DFT results

Formula & Symmetry & Case & Functional & Mean screening shift of Al 2p3/2 [eV] \\
\hline
Tm$_{2}$AlGe$_{3}$ & Pnma & - & DFT-r2SCAN & 0.10 \\
α-TmAlB$_{4}$ & - & element: Al & DFT-r2SCAN & 0.46 \\